Simulation summary

[HSE06] HfSiO4 (I41/amd), N on O's site next to a vacancy of O, charge +2, spin 1/2, about Cs symmetry, nucleus: Hf with 6 O at 2.00 to 2.21 Å and 1 N at 2.26 Å, 2.26 Å from the atom with the most spin: net spin on the atom (in its Voronoi cell) = -0.012 electrons, net s spin on the atom (in its PAW sphere) = -0.001 electrons, net p spin on the atom (in its PAW sphere) = -0.001 electrons, net d spin on the atom (in its PAW sphere) = -0.012 electrons